Relaxed structures from a DFT study of an O vacancy near the interface of SiO2 on Si0.75Ge0.25(110) strained to Si

They can include metastable forms and reference structures, such as a clean host or a free molecule. Learned potentials proposed many of the starting structures, and made any amorphous part.

A periodic cell (Ge24H6O72Si128), relaxed in r2SCAN:
230
Lattice="10.8886 0 0 0 11.5491 0 -0.1192 0.8476 31.2664" pbc="T T T"
Si 1.523 4.078 0.523
Si 1.525 0.336 0.598
Si 7.947 2.168 0.648
Si 1.466 7.907 0.618
Si 2.858 6.033 0.663
Si 7.958 6.086 0.678
Si 2.735 9.885 0.695
Si 2.931 2.206 0.781
Si 6.683 4.136 0.846
Si 6.714 8.057 0.821
Si 8.099 9.953 0.772
Si 6.648 0.221 0.863
Si 0.017 4.123 2.44
Si 0.005 0.307 2.48
Si 9.494 2.206 2.469
Si 9.493 6.03 2.489
Ge 0.018 7.956 2.552
Si 9.539 9.928 2.607
Si 4.011 6.061 2.709
Si 3.98 9.916 2.693
Si 5.349 0.252 2.788
Si 4.051 2.186 2.804
Ge 5.389 4.136 2.809
Ge 5.388 8.009 2.775
Si 1.217 0.277 4.53
Si 8.142 2.202 4.469
Si 1.269 4.167 4.484
Si 8.185 6.052 4.507
Si 6.77 0.294 4.628
Ge 2.593 2.204 4.645
Si 2.648 6.057 4.602
Si 1.279 7.953 4.603
Ge 2.625 9.911 4.63
Ge 8.17 9.909 4.589
Si 6.837 4.139 4.658
Si 6.804 7.954 4.662
Si 10.819 0.253 6.497
Ge 9.437 2.179 6.487
Si 5.437 4.152 6.547
Ge 10.842 4.157 6.494
Si 4.048 6.051 6.507
Si 9.47 6.096 6.479
Si 10.833 7.99 6.543
Si 5.427 0.266 6.566
Ge 4.041 2.216 6.6
Si 5.403 7.98 6.56
Si 4.05 9.908 6.56
Si 9.479 9.897 6.575
Ge 8.085 6.069 8.432
Ge 1.3 0.277 8.465
Si 6.747 0.275 8.503
Si 2.659 2.228 8.544
Si 8.083 2.199 8.471
Si 1.29 4.115 8.493
Si 6.732 4.111 8.485
Ge 2.67 6.061 8.473
Si 1.294 8.008 8.475
Si 6.706 8.013 8.518
Si 2.696 9.885 8.494
Si 8.102 9.906 8.492
Si 9.434 2.196 10.405
Ge 5.357 4.136 10.436
Si 10.822 4.093 10.428
Si 4.018 6.094 10.433
Ge 9.489 6.073 10.417
Si -0.035 8.03 10.43
Si 9.455 9.909 10.414
Si 10.799 11.829 10.429
Si 3.957 2.211 10.487
Si 5.377 7.994 10.47
Si 3.983 9.875 10.465
Ge 5.356 11.826 10.464
Si 8.054 2.211 12.329
Si 2.62 2.195 12.427
Si 1.254 4.104 12.38
Si 6.709 4.113 12.385
Ge 2.61 6.066 12.358
Ge 8.076 6.059 12.406
Si 1.25 8.027 12.405
Si 6.674 7.999 12.432
Si 2.646 9.911 12.408
Ge 8.097 9.91 12.388
Si 1.28 11.821 12.351
Si 6.703 11.848 12.441
Ge 9.445 2.25 14.258
Si 5.352 4.079 14.292
Si 9.464 6.072 14.341
Ge 10.816 11.818 14.331
Si 3.971 2.195 14.362
Si -0.043 4.165 14.354
Ge 4.001 6.053 14.353
Si 5.337 8.022 14.38
Si 10.805 7.975 14.353
Si 3.951 9.933 14.381
Si 9.434 9.869 14.365
Si 5.342 11.84 14.378
Si 6.666 4.121 16.207
Ge 8.016 6.061 16.232
Si 8.004 9.88 16.222
Ge 8.077 2.189 16.307
Si 1.325 4.117 16.29
Si 2.69 6.027 16.349
Si 2.547 9.964 16.306
Si 6.674 11.79 16.327
Si 1.289 11.937 16.285
Si 2.753 2.235 16.388
Ge 1.239 7.952 16.365
Si 6.587 8.013 16.366
Si 9.742 2.205 17.988
Si 9.364 9.884 18.099
Si 5.532 4.158 18.247
Si 9.275 5.976 18.236
Si 10.812 11.713 18.213
Si 4.183 2.216 18.335
Si -0.035 4.235 18.251
Si 4.054 6.011 18.288
Si 10.618 7.911 18.257
Si 5.12 8.106 18.295
Si 3.789 10.03 18.265
Si 5.387 11.726 18.317
O 6.772 4.211 19.351
H 3.253 2.255 19.505
O 8.536 10.085 19.48
O 0.934 4.35 19.57
O 3.07 5.908 19.597
O 0.742 11.58 19.617
O 5.755 8.553 19.698
O 2.952 10.221 19.681
O 6.29 11.454 19.656
Si 7.764 5.379 19.965
O 6.85 6.606 20.39
Si 1.862 5.33 20.488
Si 0.208 7.915 20.547
Si 7.434 10.661 20.511
Si 1.666 10.641 20.576
O 0.996 6.577 21.04
O 0.929 9.281 21.047
O 8.656 4.685 21.143
H 9.747 7.887 21.14
Si 6.275 7.965 21.248
O 8.103 11.838 21.415
O 7.061 9.434 21.478
O 2.428 4.48 21.718
O 4.763 8.125 21.947
O 1.907 11.485 21.913
O 4.952 3.983 22.429
O 3.143 2.072 22.572
Si 3.379 3.667 22.716
O 6.905 7.219 22.677
O 6.657 2.049 22.803
Si 8.864 4.793 22.755
Si 7.739 0.857 22.885
Si 2.099 0.975 23.142
O 10.017 3.773 23.247
O 9.294 6.309 23.159
Si 6.156 3.459 23.401
O 7.447 4.423 23.465
Si 4.566 8.318 23.535
O 9.081 1.345 23.612
O 0.753 1.744 23.611
Si 8.125 7.334 23.682
O 7.065 11.246 23.745
O 3.251 9.231 23.836
O 8.478 8.923 23.858
Si 10.228 2.376 24.054
O 4.236 6.869 24.221
H 0.41 9.472 24.205
O 3.037 4.035 24.26
O 5.796 9.073 24.302
Si 7.231 9.811 24.438
O 2.676 11.707 24.411
O 5.499 3.338 24.893
Si 2.464 10.162 24.898
O 0.886 9.802 24.969
O 7.841 6.853 25.212
Si 4.061 3.801 25.505
O 10.102 2.605 25.664
Si 3.742 6.693 25.749
O 2.138 6.941 25.889
O 7.559 10.107 25.999
O 10.375 7.125 26.127
O 4.149 5.216 26.287
O 9.093 4.892 26.388
Si 8.896 6.492 26.371
O 3.002 9.977 26.423
O 3.48 2.655 26.48
H 6.459 0.805 26.56
O 4.516 7.817 26.605
Si 9.517 3.438 26.925
Si 0.897 7.067 26.914
Si 6.727 11.004 27.059
Si 4.14 9.23 27.295
O 5.359 10.249 27.403
O 8.21 2.788 27.649
O 1.488 1.331 27.73
O 8.29 7.07 27.752
Si 2.775 2.297 27.88
O 0.943 5.812 27.922
O 1.054 8.354 27.867
O 10.601 3.557 28.127
O 7.542 11.081 28.458
O 9.963 12.116 28.539
O 2.291 3.664 28.613
O 9.72 9.525 28.684
O 3.814 1.497 28.836
Si 0.887 4.46 28.766
O 3.827 8.79 28.837
Si 0.645 12.175 28.914
Si 7.527 3.356 29.005
O 7.456 4.955 28.952
Si 7.5 6.554 29.047
Si 0.392 9.238 29.019
O 6 2.852 29.109
O 5.983 7.133 29.12
O 1.182 10.656 29.102
Si 8.998 10.923 29.077
Si 4.787 7.958 29.846
Si 4.849 2.08 29.923
O 0.779 1.389 30.344
O 8.368 2.917 30.338
O 0.618 4.792 30.334
O 8.366 6.973 30.366
O 0.486 8.564 30.491
O 3.831 6.945 30.684
O 8.917 10.978 30.696
O 5.533 0.911 30.805
O 5.51 9.009 30.847
H 3.578 10.747 30.837
O 4.026 3.062 30.919
H 5.604 5.033 30.986

A periodic cell (Ge24H6O72Si128, charge -1, net moment 1 μB), relaxed in r2SCAN:
230
Lattice="10.8886 0 0 0 11.5491 0 -0.1192 0.8476 31.2664" pbc="T T T"
Si 1.517 4.095 0.543
Si 1.511 0.333 0.611
Si 7.946 2.17 0.634
Si 7.975 6.087 0.626
Si 1.47 7.909 0.638
Si 2.865 6.041 0.678
Si 2.738 9.889 0.702
Si 2.917 2.211 0.779
Si 6.692 4.143 0.833
Si 6.723 8.048 0.831
Si 8.09 9.95 0.795
Si 6.643 0.225 0.855
Si 0.013 0.307 2.496
Si 9.501 2.206 2.459
Si 0.025 4.124 2.454
Si 9.501 6.029 2.46
Ge 0.024 7.955 2.562
Si 9.545 9.929 2.617
Si 4.03 6.055 2.713
Si 3.995 9.911 2.694
Si 5.357 0.253 2.784
Si 4.055 2.187 2.794
Ge 5.409 4.131 2.806
Ge 5.404 8.001 2.785
Si 1.239 0.273 4.54
Si 8.164 2.196 4.47
Si 1.286 4.162 4.494
Si 8.205 6.046 4.493
Si 6.788 0.291 4.623
Ge 2.616 2.201 4.649
Si 2.67 6.05 4.607
Si 1.3 7.947 4.608
Ge 2.648 9.904 4.636
Ge 8.188 9.905 4.602
Si 6.858 4.132 4.657
Si 6.825 7.947 4.67
Si 10.85 0.245 6.51
Ge 9.463 2.17 6.49
Ge -0.02 4.15 6.504
Si 4.077 6.042 6.513
Si 9.495 6.088 6.469
Si 5.458 0.258 6.567
Ge 4.072 2.207 6.6
Si 5.469 4.144 6.555
Si 5.433 7.97 6.572
Si 10.862 7.98 6.55
Si 4.08 9.899 6.567
Si 9.509 9.89 6.585
Ge 8.121 6.059 8.429
Ge 1.335 0.264 8.48
Si 6.784 0.265 8.502
Si 2.695 2.217 8.542
Si 8.123 2.187 8.484
Si 1.328 4.103 8.498
Si 6.769 4.099 8.493
Ge 2.711 6.047 8.485
Si 1.331 7.995 8.482
Si 6.742 8.002 8.531
Si 2.734 9.873 8.506
Si 8.139 9.896 8.504
Si 9.478 2.183 10.421
Si -0.019 4.08 10.434
Si 4.065 6.077 10.447
Ge 9.538 6.057 10.408
Si 0.009 8.018 10.439
Si 9.497 9.896 10.429
Si 4.001 2.198 10.48
Ge 5.411 4.119 10.457
Si 5.419 7.98 10.487
Si 4.027 9.86 10.478
Ge 5.4 11.813 10.46
Si 10.844 11.814 10.45
Si 2.662 2.182 12.411
Si 8.137 2.185 12.367
Si 1.296 4.092 12.393
Si 6.778 4.082 12.405
Ge 8.129 6.045 12.392
Ge 2.662 6.051 12.374
Si 1.302 8.014 12.414
Si 6.732 7.975 12.446
Si 2.699 9.899 12.427
Ge 8.143 9.894 12.407
Si 1.325 11.8 12.378
Si 6.762 11.841 12.424
Si 4.019 2.181 14.334
Si 5.418 4.056 14.314
Si 9.525 6.051 14.317
Si 5.403 11.839 14.349
Ge 9.47 2.209 14.354
Si -0.016 4.128 14.35
Ge 4.069 6.033 14.367
Si -0.035 7.973 14.36
Si 5.407 8.005 14.404
Si 4.048 9.91 14.385
Si 9.479 9.863 14.389
Ge 0.001 11.79 14.375
Si 6.756 4.057 16.224
Ge 8.067 6.04 16.197
Si 2.716 2.192 16.292
Si 1.304 4.087 16.31
Si 2.674 5.975 16.3
Si 8.057 9.905 16.266
Si 1.366 11.82 16.346
Si 6.763 11.847 16.268
Ge 1.332 7.967 16.35
Si 6.677 8.004 16.394
Si 2.728 9.916 16.354
Ge 8.242 2.187 16.465
Si 9.453 5.989 18.099
Si 9.436 10.003 18.139
Si 4.106 2.179 18.211
Si -0.056 4.065 18.249
Si 5.466 4.083 18.169
Si 4.021 5.95 18.216
Si 10.672 7.99 18.199
Si 5.443 11.792 18.209
Si -0.044 11.882 18.227
Si 5.247 7.939 18.362
Si 3.992 9.972 18.367
Si 9.432 2.187 18.583
H 3.215 2.196 19.411
O 6.558 4.015 19.422
O 8.377 6.021 19.361
O 8.532 10.113 19.532
O 6.409 11.734 19.547
O 0.949 4.3 19.568
O 3.08 5.896 19.569
O 0.864 11.599 19.598
O 6.041 7.719 19.819
O 3.122 10.26 19.754
Si 7.456 5.06 20.287
Si 1.851 5.317 20.436
Si 7.449 10.885 20.435
Si 0.265 7.945 20.483
Si 1.759 10.66 20.552
O 0.996 6.575 20.99
O 1.054 9.273 20.994
H 9.828 7.982 21.132
O 8.516 4.264 21.272
Si 6.1 8.251 21.334
O 6.68 9.754 21.315
O 8.115 11.902 21.502
O 2.441 4.534 21.718
O 1.971 11.46 21.943
O 4.627 8.291 22.024
O 6.977 7.287 22.33
O 4.936 4.003 22.52
O 3.104 2.111 22.588
Si 3.344 3.703 22.728
Si 8.809 4.654 22.812
O 6.599 2.034 22.943
Si 7.707 0.865 22.972
O 9.218 6.227 22.998
Si 2.087 0.983 23.138
O 10.007 3.76 23.4
Si 6.106 3.455 23.511
Si 8.116 7.313 23.495
O 0.71 1.696 23.614
O 7.405 4.414 23.621
Si 4.455 8.38 23.627
O 8.431 8.903 23.704
O 9.019 1.342 23.759
O 7.034 11.211 23.79
O 3.191 9.288 24.015
Si 10.223 2.332 24.137
O 4.15 6.893 24.221
O 2.973 4.064 24.276
O 5.816 8.985 24.283
Si 7.235 9.763 24.426
O 2.681 11.799 24.467
H 0.4 9.227 24.686
O 0.787 10.077 24.902
O 5.421 3.356 24.992
O 7.825 6.85 25.043
Si 2.387 10.294 24.994
Si 3.965 3.827 25.541
Si 3.628 6.716 25.748
O 10.147 2.575 25.75
O 2.02 6.958 25.844
O 7.595 9.984 25.989
O 10.298 7.16 26.106
O 9.066 4.893 26.333
O 4.041 5.255 26.312
Si 8.816 6.488 26.274
H 6.604 0.743 26.5
O 3.371 2.692 26.515
O 2.894 10.075 26.526
O 4.369 7.869 26.592
Si 9.484 3.451 26.936
Si 0.813 7.055 26.913
Si 6.763 10.934 27.019
Si 4.073 9.29 27.307
O 5.333 10.265 27.272
O 8.157 2.803 27.62
O 8.15 7.059 27.63
O 1.42 1.337 27.761
Si 2.701 2.305 27.921
O 0.879 5.795 27.898
O 1.015 8.338 27.862
O 10.508 3.596 28.187
O 7.508 10.968 28.454
O 9.908 12.076 28.543
O 2.213 3.663 28.667
O 9.699 9.477 28.703
O 3.762 1.502 28.848
Si 0.82 4.476 28.805
O 7.402 4.963 28.91
O 3.831 8.872 28.86
Si 0.587 12.158 28.938
Si 7.479 3.364 28.984
Si 7.437 6.563 28.985
Si 0.375 9.216 29.039
O 5.955 2.851 29.076
O 5.926 7.151 29.075
O 1.144 10.643 29.105
Si 8.965 10.87 29.092
Si 4.822 2.081 29.921
Si 4.77 7.989 29.85
O 8.33 2.926 30.306
O 8.327 6.993 30.284
O 0.716 1.364 30.368
O 0.577 4.852 30.36
O 0.497 8.54 30.5
O 3.803 6.973 30.665
O 8.895 10.95 30.701
O 5.53 0.918 30.789
O 5.524 9.011 30.849
H 3.567 10.754 30.832
O 4.013 3.071 30.914
H 5.606 5.033 30.975

A periodic cell (Ge24H6O72Si128), relaxed in r2SCAN:
230
Lattice="10.8886 0 0 0 11.5491 0 -0.1192 0.8476 31.2664" pbc="T T T"
Si 1.522 4.095 0.544
Si 1.503 0.324 0.608
Si 7.939 2.169 0.646
Si 7.981 6.087 0.601
Si 1.475 7.904 0.646
Si 2.873 6.041 0.674
Si 2.737 9.885 0.703
Si 2.908 2.203 0.778
Si 6.692 4.146 0.827
Si 6.726 8.043 0.824
Si 8.086 9.946 0.791
Si 6.641 0.221 0.862
Si 0.01 0.311 2.497
Si 9.501 2.211 2.464
Si 0.025 4.13 2.451
Si 9.499 6.033 2.451
Ge 0.022 7.958 2.564
Si 9.546 9.932 2.611
Si 4.033 6.058 2.711
Si 3.995 9.912 2.695
Si 5.353 0.255 2.789
Si 4.054 2.191 2.791
Ge 5.411 4.135 2.804
Ge 5.406 8.003 2.78
Si 1.239 0.282 4.539
Si 8.163 2.205 4.474
Si 1.285 4.172 4.49
Si 8.203 6.056 4.487
Si 6.788 0.3 4.624
Ge 2.615 2.212 4.645
Si 2.67 6.059 4.604
Si 1.299 7.955 4.61
Ge 2.646 9.912 4.636
Ge 8.188 9.914 4.597
Si 6.857 4.141 4.658
Si 6.825 7.958 4.667
Si 10.849 0.26 6.511
Ge 9.464 2.185 6.494
Ge -0.022 4.165 6.497
Si 4.077 6.058 6.51
Si 9.493 6.103 6.465
Si 5.454 0.273 6.565
Ge 4.07 2.223 6.596
Si 5.467 4.159 6.555
Si 5.43 7.987 6.568
Si 10.86 7.994 6.551
Si 4.076 9.914 6.567
Si 9.508 9.904 6.581
Ge 8.116 6.081 8.424
Ge 1.334 0.286 8.481
Si 6.783 0.284 8.499
Si 2.694 2.238 8.538
Si 8.119 2.208 8.486
Si 1.326 4.125 8.488
Si 6.767 4.12 8.495
Ge 2.711 6.068 8.482
Si 1.33 8.014 8.483
Si 6.739 8.024 8.527
Si 2.73 9.894 8.508
Si 8.138 9.916 8.5
Si 9.475 2.21 10.423
Si -0.025 4.109 10.418
Si 4.064 6.106 10.445
Ge 9.529 6.086 10.405
Si 0.006 8.041 10.438
Si 9.5 9.921 10.422
Ge 5.4 0.288 10.458
Si 10.84 0.293 10.452
Si 4.001 2.222 10.476
Ge 5.407 4.145 10.461
Si 5.417 8.01 10.485
Si 4.023 9.888 10.481
Si 2.661 2.212 12.404
Si 8.124 2.218 12.366
Si 1.299 4.126 12.364
Si 6.768 4.118 12.418
Ge 2.658 6.09 12.369
Ge 8.118 6.08 12.394
Si 1.293 8.047 12.417
Si 6.724 8.02 12.447
Si 2.691 9.932 12.43
Ge 8.154 9.92 12.401
Si 1.321 11.834 12.382
Si 6.767 11.858 12.419
Si 4.033 2.197 14.315
Ge 9.494 2.248 14.326
Si 5.395 4.104 14.322
Si -0.007 4.178 14.316
Si 9.513 6.092 14.319
Si 5.406 11.86 14.339
Ge 4.074 6.096 14.354
Si -0.031 8 14.373
Si 5.395 8.07 14.405
Si 9.48 9.89 14.393
Si 4.003 9.963 14.41
Ge -0.003 11.816 14.384
Si 1.44 4.114 16.174
Si 6.704 4.138 16.25
Ge 8.049 6.098 16.202
Si 2.76 2.187 16.28
Si 2.744 6.027 16.321
Si 8.059 9.952 16.269
Si 6.733 11.87 16.281
Ge 8.163 2.259 16.358
Ge 1.317 7.978 16.382
Si 6.666 8.062 16.392
Si 2.669 9.964 16.398
Si 1.3 11.899 16.399
Si 9.501 5.995 18.047
Si 0.148 4.228 18.07
Si 4.097 2.189 18.231
Si 10.65 8.028 18.24
Si 9.387 10.027 18.179
Si 5.421 11.797 18.232
Si 5.506 4.059 18.267
Si 4.077 5.955 18.27
Si 10.775 11.923 18.344
Si 9.514 2.462 18.37
Si 5.265 7.957 18.366
Si 3.963 9.98 18.392
H 3.177 2.202 19.409
O 8.607 5.491 19.354
O 6.59 3.839 19.514
O 1.025 4.378 19.477
O 6.417 11.744 19.549
O 3.135 5.964 19.62
O 8.481 10.075 19.56
O 0.805 11.647 19.683
Si 8.199 3.952 19.767
O 6.1 7.705 19.785
O 3.063 10.285 19.754
Si 1.889 5.355 20.442
Si 0.239 7.946 20.518
Si 7.403 10.854 20.468
Si 1.726 10.669 20.597
O 0.999 6.585 20.995
O 1.008 9.285 21.011
H 9.798 7.959 21.155
O 8.593 3.846 21.331
Si 6.089 8.195 21.319
O 6.625 9.724 21.327
O 8.098 11.892 21.496
O 2.416 4.512 21.704
O 4.605 8.221 21.985
O 1.962 11.44 21.984
O 6.95 7.188 22.268
O 4.906 3.954 22.492
O 3.059 2.096 22.59
Si 3.316 3.683 22.729
Si 8.803 4.52 22.785
O 9.175 6.106 22.826
Si 7.69 0.821 22.989
O 6.537 1.946 22.961
Si 2.072 0.964 23.18
Si 8.115 7.197 23.41
Si 6.067 3.395 23.487
O 10.011 3.747 23.513
O 7.374 4.343 23.548
Si 4.447 8.329 23.597
O 8.434 8.79 23.626
O 0.686 1.651 23.652
O 8.992 1.339 23.759
O 7.079 11.119 23.773
O 3.217 9.279 23.99
Si 10.21 2.291 24.196
O 4.12 6.853 24.201
O 5.835 8.899 24.224
O 2.953 4.052 24.273
Si 7.262 9.655 24.384
O 2.688 11.777 24.489
H 0.391 9.188 24.805
O 0.796 10.057 24.846
O 5.396 3.329 24.972
O 7.88 6.734 24.966
Si 2.395 10.259 24.983
Si 3.948 3.804 25.538
Si 3.626 6.69 25.74
O 10.135 2.486 25.808
O 2.022 6.942 25.848
O 7.618 9.858 25.951
O 10.304 7.124 26.095
Si 8.83 6.428 26.247
O 9.093 4.838 26.345
O 4.037 5.231 26.306
H 6.716 12.212 26.41
O 3.352 2.67 26.51
O 2.879 10.017 26.515
O 4.389 7.84 26.567
Si 0.813 7.017 26.917
Si 9.482 3.4 26.973
Si 6.804 10.858 26.956
O 5.337 10.258 27.176
Si 4.092 9.265 27.276
O 8.143 2.771 27.643
O 8.128 7.017 27.579
O 1.419 1.305 27.764
Si 2.697 2.277 27.924
O 0.874 5.743 27.88
O 1.01 8.293 27.876
O 10.502 3.551 28.224
O 7.512 10.891 28.409
O 9.903 12.036 28.53
O 2.211 3.631 28.679
O 9.7 9.436 28.709
O 3.765 1.48 28.847
Si 0.818 4.444 28.815
O 3.866 8.875 28.834
O 7.408 4.949 28.916
Si 0.579 12.126 28.937
Si 7.47 3.351 29
Si 7.44 6.55 28.961
Si 0.376 9.184 29.047
O 5.944 2.85 29.088
O 5.932 7.141 29.063
O 1.141 10.613 29.105
Si 8.958 10.83 29.077
Si 4.782 7.985 29.838
Si 4.815 2.067 29.924
O 8.324 2.915 30.321
O 8.331 6.994 30.258
O 0.702 1.336 30.367
O 0.583 4.851 30.363
O 0.497 8.52 30.514
O 3.802 6.982 30.653
O 8.867 10.937 30.683
O 5.531 0.91 30.795
O 5.531 9.007 30.841
H 3.568 10.749 30.834
O 4.005 3.056 30.916
H 5.596 5.027 30.978

A periodic cell (Ge24H6O72Si128, charge +2), relaxed in r2SCAN:
230
Lattice="10.8886 0 0 0 11.5491 0 -0.1192 0.8476 31.2664" pbc="T T T"
Si 1.506 4.11 0.543
Si 1.481 0.339 0.612
Si 7.924 2.18 0.635
Si 7.965 6.094 0.611
Si 2.862 6.059 0.664
Si 1.465 7.916 0.668
Si 2.72 9.902 0.711
Si 2.892 2.217 0.777
Si 6.675 4.156 0.833
Si 6.708 8.05 0.839
Si 8.062 9.95 0.797
Si 6.628 0.235 0.864
Si -0.004 0.336 2.508
Si 9.486 2.236 2.461
Si 0.014 4.152 2.459
Si 9.484 6.053 2.463
Ge 0.002 7.981 2.575
Si 9.532 9.959 2.613
Si 4.022 6.068 2.706
Si 3.98 9.934 2.701
Si 5.34 0.275 2.795
Si 4.036 2.208 2.797
Ge 5.399 4.147 2.815
Ge 5.384 8.017 2.789
Si 8.15 2.232 4.477
Si 1.272 4.198 4.499
Si 8.187 6.079 4.5
Si 1.225 0.31 4.55
Si 6.772 0.33 4.632
Si 2.656 6.083 4.603
Si 1.284 7.981 4.616
Ge 2.631 9.938 4.643
Ge 8.172 9.942 4.601
Ge 2.602 2.236 4.66
Si 6.842 4.166 4.673
Si 6.81 7.985 4.671
Si 10.835 0.29 6.523
Ge 9.451 2.216 6.498
Ge 10.853 4.193 6.511
Si 4.063 6.09 6.511
Si 9.479 6.133 6.478
Si 5.441 0.305 6.579
Ge 4.055 2.257 6.615
Si 5.452 4.19 6.576
Si 5.418 8.018 6.574
Si 10.845 8.024 6.56
Si 4.062 9.948 6.574
Si 9.493 9.936 6.587
Ge 8.106 6.112 8.446
Ge 1.322 0.326 8.492
Si 6.77 0.324 8.512
Si 8.108 2.244 8.496
Si 1.312 4.165 8.504
Si 6.753 4.156 8.521
Ge 2.696 6.104 8.485
Si 1.314 8.052 8.492
Si 6.729 8.062 8.531
Si 2.716 9.929 8.514
Si 8.127 9.952 8.513
Si 2.681 2.276 8.566
Si 9.467 2.253 10.43
Si -0.034 4.145 10.448
Si 4.052 6.144 10.443
Ge 9.518 6.126 10.432
Si 9.487 9.967 10.439
Ge 5.38 0.331 10.472
Si 10.833 0.336 10.466
Si 3.987 2.27 10.51
Ge 5.396 4.186 10.499
Si 5.407 8.046 10.487
Si -0.005 8.081 10.453
Si 4.011 9.931 10.484
Si 1.323 0.342 12.39
Si 6.735 0.37 12.439
Si 8.099 2.264 12.37
Si 1.292 4.164 12.398
Ge 2.651 6.123 12.37
Ge 8.116 6.117 12.431
Si 1.289 8.09 12.427
Si 6.717 8.059 12.443
Si 2.684 9.974 12.439
Ge 8.126 9.98 12.413
Si 2.668 2.263 12.464
Si 6.749 4.169 12.472
Ge 9.484 2.296 14.31
Si 4.016 2.28 14.411
Si -0.024 4.213 14.364
Si 5.418 4.152 14.425
Ge 4.049 6.114 14.363
Si 9.513 6.139 14.364
Si 5.383 8.087 14.388
Si 10.831 8.066 14.366
Si 4.028 10.013 14.391
Si 9.465 9.955 14.392
Ge 0.001 11.874 14.397
Si 5.395 11.927 14.381
Si 1.302 4.16 16.308
Si 2.61 6.088 16.26
Ge 8.084 6.14 16.274
Ge 1.311 8.086 16.337
Si 6.673 8.093 16.348
Si 8.066 9.979 16.279
Si 6.735 11.897 16.318
Si 2.784 2.317 16.432
Ge 8.15 2.281 16.401
Si 6.721 4.214 16.404
Si 2.72 10.014 16.369
Si 1.392 11.958 16.354
Si 9.747 2.265 18.151
Si 3.89 6.12 18.175
Si 9.461 6.169 18.189
Si 5.209 8.038 18.232
Si 9.42 9.983 18.167
Si 0.003 4.28 18.322
Si 10.773 8.071 18.262
Si 0.007 11.791 18.273
Si 5.458 11.894 18.289
Si 4.199 2.346 18.399
Si 5.436 4.389 18.393
Si 3.995 10.079 18.362
H 3.272 2.28 19.569
O 0.998 4.365 19.636
O 2.986 6.123 19.554
O 8.524 6.302 19.561
O 6.056 7.685 19.647
O 8.548 10.071 19.568
O 0.887 11.57 19.636
O 6.439 11.695 19.606
O 6.297 4.827 19.782
O 3.156 10.258 19.777
Si 1.896 5.41 20.506
Si 7.527 5.531 20.529
Si 7.451 10.802 20.484
Si 0.293 7.978 20.578
Si 1.812 10.651 20.602
O 0.96 6.584 21.105
O 1.126 9.27 21.07
Si 6.113 8.11 21.18
H 9.848 8.058 21.199
O 8.319 4.377 21.325
O 6.689 9.598 21.295
O 8.119 11.807 21.554
O 2.613 4.621 21.704
O 7.165 6.84 21.82
O 2.031 11.476 21.947
O 4.723 7.97 21.968
O 3.069 2.142 22.552
O 5.022 3.906 22.578
Si 3.405 3.705 22.75
Si 8.802 4.463 22.874
O 9.33 6.014 23.013
Si 7.722 0.691 23.064
O 6.673 1.913 23.083
Si 2.146 0.968 23.166
O 9.944 3.439 23.261
Si 8.218 7.096 23.413
O 8.383 8.694 23.4
Si 6.128 3.328 23.626
Si 4.479 8.178 23.571
O 0.746 1.567 23.709
O 7.431 4.302 23.73
O 6.976 10.982 23.723
O 9.059 1.042 23.876
O 3.36 9.265 23.899
O 5.934 8.624 24.133
Si 10.216 2.12 24.193
O 4.059 6.748 24.195
O 3.003 4.034 24.287
Si 7.262 9.525 24.312
O 2.829 11.753 24.42
O 0.911 10.039 24.673
H 0.483 9.203 24.867
Si 2.501 10.236 24.894
O 7.876 6.77 24.961
O 5.405 3.253 25.072
Si 3.941 3.756 25.591
O 10.103 2.52 25.755
Si 3.601 6.63 25.76
O 7.702 9.724 25.848
O 2.005 6.902 25.862
O 10.293 7.152 26.106
O 9.091 4.852 26.302
O 4.03 5.187 26.349
Si 8.829 6.442 26.269
H 6.908 12.112 26.304
O 2.913 9.967 26.436
O 3.295 2.629 26.522
O 4.402 7.794 26.525
Si 0.803 7.02 26.94
Si 6.894 10.758 26.855
Si 9.458 3.409 26.952
O 5.391 10.214 26.958
Si 4.142 9.245 27.203
O 8.115 2.786 27.613
O 8.105 7.022 27.58
O 1.368 1.301 27.783
O 0.822 5.751 27.904
O 1.042 8.302 27.875
Si 2.651 2.263 27.952
O 10.477 3.55 28.2
O 7.518 10.753 28.338
O 9.864 11.997 28.529
O 2.176 3.633 28.682
O 9.716 9.391 28.713
Si 0.781 4.44 28.827
O 3.942 8.937 28.775
O 3.727 1.476 28.87
O 7.388 4.95 28.896
Si 7.442 3.351 28.984
Si 7.422 6.548 28.972
Si 0.536 12.115 28.957
O 5.915 2.846 29.065
O 5.92 7.147 29.063
Si 0.393 9.173 29.061
O 1.131 10.614 29.123
Si 8.941 10.768 29.067
Si 4.782 8.02 29.825
Si 4.795 2.074 29.927
O 8.296 2.919 30.304
O 8.315 6.99 30.265
O 0.646 1.333 30.383
O 0.543 4.838 30.374
O 0.512 8.506 30.524
O 3.755 7.045 30.616
O 8.807 10.899 30.663
O 5.52 0.921 30.795
O 5.529 9.023 30.843
H 3.554 10.758 30.843
O 3.995 3.07 30.921
H 5.571 5.054 30.989
